Computed values

Formula & System & Functional & Remark & Average inverse relaxation time for phonon-defect scattering at 2 THz (mass term only) [ns⁻¹] & Average inverse relaxation time for phonon-defect scattering at 3 THz (mass term only) [ns⁻¹] & Average inverse relaxation time for phonon-defect scattering at 4 THz (mass term only) [ns⁻¹] & Average inverse relaxation time for phonon-defect scattering at 6 THz (mass term only) [ns⁻¹] & Average inverse relaxation time for phonon-defect scattering at 8 THz (mass term only) [ns⁻¹] & Average inverse relaxation time for phonon-defect scattering at 12 THz (mass term only) [ns⁻¹] \\
\hline
4H-silicon carbide & substitutional Pb on the C site, polytype 4H, site C_h, charge state 0, N$_{def}$ = 1E20 cm^-3 & PBEsol (partly with r²SCAN force constants) + T-matrix and Boltzmann transport & the same calculation in r2SCAN missed its lab check; from a small supercell, whose images affect the defect strongly & 7.3 & 130 & 790 & 95 & 60 & 89 \\